First-principles data

[HSE06 hybrid DFT] ZrPd2Cd (Fm-3m), on the lattice of ZrPd2In: theoretical bandgap = 0.00 eV
[HSE06 hybrid DFT] AuAg3 (I4/mmm), -3% biaxial strain in the (001) plane: theoretical bandgap = 0.00 eV
[r2SCAN meta-GGA] rock-salt CaO (Fm-3m), +1.5% shear strain between [110] and [001]: theoretical bandgap = 4.16 eV; vs experiment: unstrained CaO (NaCl type, Fm-3m): band gap 7.0 eV (approximate value)
[HISS+SOC] orthorhombic ZnCa2AsSb (Cmc2_1): theoretical bandgap = 1.24 eV
[HISS] monoclinic Ga2InP2As (Cm): theoretical bandgap = 2.10 eV
[HSE06 hybrid DFT] AgAl2O3I (Cm) (remark: doubtful): theoretical bandgap = 0.33 eV
[HSE06 hybrid DFT] Sc3HfNb2P6 (C2/m): theoretical bandgap = 0.00 eV
[HSE06 hybrid DFT] MgS (Pmmn): theoretical bandgap = 4.49 eV